Simulation summary

Within PET-MAD-S 1.6 (machine-learned potential), SbTi7 in I4/mmm is found to have a formation energy of -0.19 eV per atom.
cubic double perovskite O6Pb2ScTa was studied in DFT-r2SCAN, where its formation energy equals -2.61 eV per atom.
Ag3S4Zr in P-43m was studied in DFT-HSE06 (remark: doubtful: it includes the strain energy of another functional's geometry), where its formation energy equals -0.57 eV per atom.
Within RPA@r²SCAN, F6MnNa2 in P-31m (FM state) is found to have a formation energy of -2.74 eV per atom.
Cu2HgS2Se2Sn in C2 was studied in GAM, where its formation energy equals -0.18 eV per atom.
Within DFT-r2SCAN, B2 BiU is found to have a formation energy of -0.28 eV per atom. Measurements on BiU (Fm-3m) find a formation enthalpy of -73.6 kJ/mol (298 K).
Within DFT-PBEsol, BFe5Ge2 in I4/mcm is found to have a formation energy of -0.19 eV per atom.
Within DFT-r2SCAN, CrN4TiV2 in Cmmm (remark: doubtful) is found to have a formation energy of -1.28 eV per atom.
Mn5Ta4Ti in P4/mmm was studied in DFT (LDA) (remark: doubtful: it includes the strain energy of another functional's geometry), where its formation energy equals -0.26 eV per atom.
Cu2SnZr in P63/mmc was studied in DFT-HSE06 (remark: doubtful: it includes the strain energy of another functional's geometry), where its formation energy equals -0.33 eV per atom.
ScPtAu7 in Imm2 was studied in SevenNet-0 (machine-learned potential), where its formation energy equals -0.33 eV per atom.
Within PBEsol+D3(BJ), Cu2BiSbS2Cl4 in Amm2 is found to have a formation energy of -0.68 eV per atom.
Within rev-vdW-DF2, CuNb2Sb3 in P-4m2 is found to have a formation energy of -0.10 eV per atom.
BrILu in P21/m was studied in vdW-DF-C09, where its formation energy equals -1.68 eV per atom.
At2CLa2 in P-3m1 was studied in r²SCAN+D3(BJ), where its formation energy equals -1.13 eV per atom.
Within DFT-HSE06, Ga3Al2P4As in R3m (remark: doubtful: it includes the strain energy of another functional's geometry) is found to have a formation energy of -0.58 eV per atom.
Ca2TaO4 in I4/mmm was studied in DFT-PBEsol, where its formation energy equals -2.89 eV per atom.
Within r²SCAN-L, Sc4PdAg2Ga in R-3m is found to have a formation energy of -0.48 eV per atom.
PbSe2Zn in I-42d was studied in DFT (LDA) (remark: doubtful: it includes the strain energy of another functional's geometry), where its formation energy equals -0.40 eV per atom.
MgZrRuRh in P-42m was studied in r²SCAN+rVV10, where its formation energy equals -0.58 eV per atom.
CrMn2O6Zn in R3 was studied in DFT-r2SCAN (remark: doubtful: it includes the strain energy of another functional's geometry), where its formation energy equals -2.00 eV per atom.
Pb4S3Se2Zn in I4/mmm was studied in DFT-r2SCAN, where its formation energy equals -0.63 eV per atom.
NiPdSe2 in Pnnm was studied in MS-B86bl, where its formation energy equals -0.17 eV per atom.
Ge7S2Se2Te3 in R-3m was studied in DFT-PBEsol, where its formation energy equals -0.16 eV per atom.
Within DFT-r2SCAN, Ti2Sn3 in Fdd2 is found to have a formation energy of -0.12 eV per atom.
Within DFT-PBEsol, InN8ScY6 in C2/m is found to have a formation energy of -1.64 eV per atom.
Within DFT-PBEsol, GaN6Sc2Y3 in Pmm2 is found to have a formation energy of -1.57 eV per atom.
Within DFT-HSE06, Pt4Se in P-421c (remark: doubtful: it includes the strain energy of another functional's geometry) is found to have a formation energy of 0.05 eV per atom.
ScHOSe in P21/m was studied in WC (remark: doubtful: it includes the strain energy of another functional's geometry), where its formation energy equals -1.87 eV per atom.
CaN2Zr in P4/nmm was studied in RPA@r²SCAN, where its formation energy equals -1.40 eV per atom.
O6TeW in Cmmm was studied in DFT-r2SCAN, where its formation energy equals -1.62 eV per atom.
AgSbZr in Pnma was studied in DFT (LDA) (remark: doubtful: it includes the strain energy of another functional's geometry), where its formation energy equals -0.34 eV per atom.